DFT results

Within r2SCAN+rVV10//rev-vdW-DF2, the reaction Rh(acac)(cod)* → Rh(cyclo[CH2CH2CHCHCH2CHCHCH])(acac)* + H* on Rh(111) precovered with 11.4 Al per nm² (1.57 nm² cell, acac: acetylacetonate, cod: 1,5-cyclooctadiene) (remark: the same calculation in rev-vdW-DF2 missed its lab check on clean surfaces' barriers; the layer has a lower arrangement that the search missed; the search may have missed a lower arrangement of the layer; the slab's lower magnetic state isn't used; it binds differently on the clean surface) is found to have an energy of the transition state less that on the clean surface, both relative to the gas of -0.44 eV.
Within RPBE//rev-vdW-DF2, the decomposition of surface-bound (CH3)3CNH2 to surface-bound (CH3)3CNH and H on Mo(110) with 5.3 coadsorbed I atoms per nm² (1.12 nm² cell) (remark: the layer rearranges into a higher form than its reference, and a lower one may exist) is found to have an energy of the transition state less that on the clean surface, both relative to the gas of 1.25 eV.
the reaction Ru(cymene)(tmm)* + O* → Ru(cymene)* + CH2C(CH2)CH2O* on Ru(0001) precovered with 5.0 O per nm² (1.59 nm² cell, cymene: p-cymene, tmm: trimethylenemethane) was studied in rev-vdW-DF2 (remark: this method missed its lab check on clean surfaces' barriers; the clean surface's value is doubtful; DFT didn't follow the whole path; the clean surface's cell may differ in width; it binds differently on the clean surface), where its energy of the transition state less that on the clean surface, both relative to the gas equals -0.21 eV.